First-principles data

With rMGGAC, we obtain for GaAlN2 in Pmmn (at 4 GPa) (remark: doubtful: the run may have ended in a false, metastable or unconverged electronic or spin state) a calculated smallest direct gap of 4.204 eV.
With DFT-r2SCAN, we obtain for intermetallic Zr3Ga5 in Pmmm a density of states within about 0.2 eV of the Fermi level of 0.453 states/eV per atom.
Calculations on Re4S4Te3Se in R3m (biaxial ε∥ = -0.5%, (0001) plane) with DFT-r2SCAN yield a strain normal to the (0001) plane of 0.293 %.
Calculations on Hf4AlN2Te in P-6m2 with DFT (LDA) (remark: doubtful: it includes the strain energy of another functional's geometry) yield a formation energy of -1.35 eV per atom.
With DFT-HSE06, we obtain for TiCr2CN2 in P3m1 a calculated band gap of 0.00 eV.
With AM05, we obtain for Zr2AgGa in P4/mmm a lowest optical phonon at the zone centre (negative if imaginary) of 114.3 cm⁻¹.
With SevenNet-0 (machine-learned potential), we obtain for Al3SbS4Se2 in Cm a lowest optical phonon at the zone centre (negative if imaginary) of 45.98 cm⁻¹.
With PET-OMAD-S (machine-learned potential), we obtain for CsCl-type NiIn a volume of 14.9 Å³ per atom.
Calculations on CaYB2O6 in R-3 with MACE-MPA-0 (machine-learned potential) yield a volume of 12.9 Å³ per atom.
With optB88-vdW, we obtain for ZrIrAuIn in F-43m a volume of 18.8 Å³ per atom.
With GAM, we obtain for A15 V3Ge a lowest optical phonon at the zone centre (negative if imaginary) of 153.6 cm⁻¹.
Calculations on LiTe (lithium telluride) in P-1 with DFT-HSE06 yield a density of 4.051 g/cm³, a mean distance to the nearest neighbour of 2.794 Å, a lattice constant a of 4.753 Å, a lattice constant b of 4.904 Å, a lattice constant c of 5.927 Å and a mean distance from the Te site to its 7 nearest neighbours of 2.948 Å.
Calculations on intermetallic Pd3Cu in I4/mmm with DFT-HSE06 (remark: doubtful: the average over energy may be far from the value at the Fermi level itself, and can even change the other way) yield a density of states within about 0.2 eV of the Fermi level of 0.794 states/eV per atom.
Calculations on intermetallic Cu2IrAg in Pmmm with DFT-HSE06 (remark: doubtful: it includes the strain energy of another functional's geometry) yield a formation energy of 0.24 eV per atom.
Calculations on Au3Tl2InO6 (gold thallium indium oxide) in C2/m with MACE-MPA-0 (machine-learned potential) yield a lowest optical phonon at the zone centre (negative if imaginary) of 23.79 cm⁻¹.
With DFT-PBEsol, we obtain for Ag2BiGaS4 (silver bismuth gallium sulfide) in I-4 (remark: doubtful: the cell is unstable against strain in DFT) an elastic constant C11 of 69.73 GPa, an elastic constant C12 of 55.68 GPa, an elastic constant C13 of 56.88 GPa, an elastic constant C33 of 77.09 GPa and an elastic constant C44 of -9.76 GPa.
Calculations on Ni2Ag2SnSb (nickel silver tin antimonide) in P4mm (at the lattice parameters of Ag2Au2SnSb) with PBEsol+DMFT yield a calculated band gap of 0.00 eV.
With DFT-PBEsol, we obtain for ordered Mg0.5Hg0.5S in Cm a static dielectric constant of 17.7.
With DFT-HSE06, we obtain for ordered AlP0.4As0.6 in I-4m2 (under biaxial strain of +2% in the (110) plane, other dimensions fixed) a calculated band gap of 2.05 eV.
Calculations on BaSrH3Br in C2/m with DFT-r2SCAN yield a mean electronic relative permittivity of 3.939 and a long-wavelength refractive index (mean over directions) of 1.985.
Calculations on CdHg2Zn2Se5 in I-4m2 (+1% biaxial strain in the (001) plane) with DFT-r2SCAN yield a volume of 26.7 Å³ per atom.
With PET-MAD-S 1.6 (machine-learned potential), we obtain for AgInCl4 (silver indium chloride) in I-4 (at 3 GPa) a volume of 25.2 Å³ per atom.
Calculations on TaZrMo2P4 (tantalum zirconium molybdenum phosphide) in Pmm2 (at the lattice parameters of TaNbMo2P4) with DFT-r2SCAN yield a mean distance to the nearest neighbour of 2.465 Å and a mean distance from the Zr site to its 6 nearest neighbours of 2.541 Å.
With DFT-HSE06, we obtain for ZnAlB4 (zinc aluminum boride) in P6/mmm a density of states within about 0.2 eV of the Fermi level of 0.099 states/eV per atom.